Simulation summary

Within r²SCAN+rVV10, monoclinic Cs$_{2}$Te$_{2}$S (P2$_{1}$) is found to have a magnetic moment of 0.00 μB per atom.

Within HSE06, tetragonal Mg$_{6}$GeN$_{2}$Se (P4/mmm) is found to have a magnetic moment of 0.00 μB per atom.

Li4Cu2SbAs (I-42d) was studied in r²SCAN, where its magnetic moment equals 0.00 μB per atom.

Within r²SCAN, Na3La3Sn2S8 (R3m) is found to have a magnetic moment of 0.00 μB per atom.

Within r²SCAN+U+rVV10, SrMnBr6 (R-3) is found to have a magnetic moment of 0.38 μB per atom.

Within r²SCAN, D022 zirconium trialuminide is found to have a magnetic moment of 0.00 μB per atom.

Within r²SCAN, hexagonal intermetallic ZrNbRh$_{6}$ (P6$_{3}$/mmc) is found to have a magnetic moment of 0.00 μB per atom.

HfTiInN (P-3m1) was studied in r²SCAN, where its magnetic moment equals 0.00 μB per atom.

orthorhombic iridium tetrafluoride (Fdd2) was studied in optB86b-vdW, where its magnetic moment equals 0.20 μB per atom.

K3Li3Be5F16 (P-1) was studied in r²SCAN+rVV10, where its magnetic moment equals 0.00 μB per atom.

Within r²SCAN, trigonal lead bismuth mercury telluride (Pb$_{2}$Bi$_{2}$HgTe$_{5}$) (P$\bar{3}$m1) is found to have a magnetic moment of 0.00 μB per atom.

orthorhombic ordered Cs$_{0.5}$Li$_{0.5}$I (Cmc2$_{1}$) was studied in r²SCAN+rVV10, where its magnetic moment equals 0.00 μB per atom.

Within r²SCAN+rVV10, TiTe (P63/mmc) is found to have a magnetic moment of 0.00 μB per atom.

FeSbTe (P21/c) was studied in r²SCAN, where its magnetic moment equals 0.00 μB per atom.

Within optB86b-vdW, monoclinic niobium oxide diiodide (C2) is found to have a magnetic moment of 0.00 μB per atom.

orthorhombic calcium lead titanium oxide (CaPbTi$_{2}$O$_{6}$) (Pmm2) was studied in r²SCAN, where its magnetic moment equals 0.00 μB per atom.

Within r²SCAN+rVV10, columbite-type magnesium metavanadate is found to have a magnetic moment of 0.00 μB per atom.

Within r²SCAN+rVV10, hexagonal intermetallic Cs$_{2}$NaBi (P6$_{3}$/mmc) is found to have a magnetic moment of 0.00 μB per atom.

rhombohedral sodium niobium oxide (NaNbO$_{2}$) (R3m) was studied in HSE06, where its magnetic moment equals 0.00 μB per atom.

Within r²SCAN, trigonal technetium ruthenium boride (TcRu$_{3}$B$_{6}$) (P3m1) is found to have a magnetic moment of 0.00 μB per atom.

Within r²SCAN, orthorhombic potassium lithium oxide (KLiO) (Cmce) is found to have a magnetic moment of 0.00 μB per atom.

Within r²SCAN+rVV10, Tl5(HPO3)(PO4) (P1) is found to have a magnetic moment of 0.00 μB per atom.

Within r²SCAN, cubic iron zinc hydride (FeZn$_{2}$H$_{6}$) (Fm$\bar{3}$m) is found to have a magnetic moment of 0.00 μB per atom.

cubic intermetallic Ru$_{2}$HfGa (Fm$\bar{3}$m) was studied in r²SCAN, where its magnetic moment equals 0.00 μB per atom.